We ran GGA-PBEsol on N diffusion along the coincidence interface of Ru(0001) with β-Si3N4(0001) (25:3 surface unit cells, twist angle 30°, in-plane strain in Si<sub>3</sub>N<sub>4</sub> of 2.6% and 2.6%) (remark: the same calculation in r2SCAN missed its lab check; an idealized interface) and found that its substitutional nitrogen energy relative to the most stable nitrogen state there is 1.22 eV and its E(N_i) − E(most stable N state there) is 0.00 eV. When N GB diffusion in fcc Rh (along the Σ3(112)[1-10] STGB) is calculated with RPBE (remark: the same calculation in r2SCAN missed its lab check), the substitutional nitrogen energy relative to the most stable nitrogen state there is 0.97 eV and the E(N_i) − E(most stable N state there) is 0.00 eV. When N diffusion along the Σ19 (116)[1-10] symmetric tilt grain boundary in bcc Mo is calculated with GGA-PBEsol (remark: the same calculation in r2SCAN missed its lab check), the substitutional nitrogen energy relative to the most stable nitrogen state there is 0.90 eV and the E(N_i) − E(most stable N state there) is 0.00 eV.